DFT results

Task: estimate the transition-state theory on HSE06-D3(BJ)//r²SCAN+rVV10 (no better than guessing on published processes) result for the initial uptake of bis(ethylcyclopentadienyl)ruthenium after the inhibitor (dimethylamino)trimethylsilane (100 Pa; a layer with a one-molecule gap in each cell wherever it stays, which leaves SiOCH with none) on natively oxidized Cu (modeled by Cu2O(100), 5.6 μ-OH/nm²) vs SiOCH (modeled by methylated a-SiO2, 2.8 Si-CH3/nm², 1.4 OH/nm²) (precursor partial pressure 10 Pa) (remark: r2SCAN+rVV10 missed its lab check on sticking probabilities; first steps on ideal surfaces, not a film's selectivity; one patch of a glass that a learned potential made; the slab may have a lower form; this approach missed its lab check on selectivity; uptake on SiOCH may be too high; uptake on oxidised Cu is rough).
Answer: log10(rate on oxidised Cu / rate on SiOCH) at 250 °C 3.6 and log10(rate on oxidised Cu / rate on SiOCH) at 350 °C 2.2